Compound & Symmetry & Case & Theory & Remark & Result \\
\hline
ordered AlAs₀.₅Sb₀.₅(010) surface & R3̄m & film 3.8 angstroms in thickness & hybrid DFT (HSE06) & doubtful & theoretical energy band gap 0.2 eV \\
Mg₂Au₂Ag₃ & C2/m & - & PET-OMAD-S (machine-learned potential) & - & average volume per atom 17 A^3/atom \\
ordered Zr₀.₅Ti₀.₅Se₂ & P2/m & Ce-for-Zr substitution (Ce_Zr), 1-in-4 replacement & r²SCAN+D3(BJ) & - & average DOS within approximately ±0.4 eV of the Fermi level 0.233 states/eV per atom \\
Nb₃Sb₂Te₅ & I4̄3m & - & hybrid DFT (HSE06) & - & theoretical maximum gap around the Fermi energy 1.273 eV; theoretical gap between the highest occupied and lowest unoccupied levels 1.273 eV \\
NiCuAl₄(101̄0) surface & P3̄m1 & film 9.8 angstroms in thickness & EAM (force field) & - & E_surf 1.2 J m⁻² \\
CoNi₇Si₂Ge₂ & Pm & Fe-for-Ni substitution (Fe_Ni) (next to 1 Co, 1 Ge, 7 Ni and 4 Si), 1-in-14 replacement & DFT (LDA) & - & average DOS within approximately ±0.4 eV of the Fermi level 0.582 states/eV per atom \\
Gd₂ZnO₄ & C2/m & Li-for-Zn substitution (Li_Zn), 1-in-4 replacement & DFT-PBEsol & - & net spin magnetization integrated over the cell 55 μB; largest local spin magnetic moment μ_spin 6.826 μB \\
Ta₄V₉ & R3̄m & Mn-for-vanadium substitution (Mn_V) (6-fold site), 1-in-36 replacement & vdW-DF2 & - & energy of substitution -0.6 eV \\
Ba₃Sr₃AgZn₂ & P31m & neutral B at an interstitial site (Bᵢ), supercell of 27 atoms & DFT-PBEsol & - & average DOS within approximately ±0.4 eV of the Fermi level 1.095 states/eV per atom \\
Pd₃CuGa₂(101) surface & P4/mmm & film 11.7 angstroms in thickness & v2-sregTM & - & average DOS within approximately ±0.2 eV of the Fermi level 0.364 states/eV per atom \\
zincblende cadmium sulfide & F4̄3m & Pd-for-Cd substitution (Pd_Cd), 1-in-16 replacement & rVV10 & doubtful: it includes the strain energy of another functional's geometry & energy of substitution 2.3 eV \\
Ge7C & Imm2 & Mn substituting for Ge (site 5 of 7), 1 in 28 & DFT (LDA) & - & net spin magnetization integrated over the cell 3.025 μB; largest local spin magnetic moment μ_spin 3.486 μB \\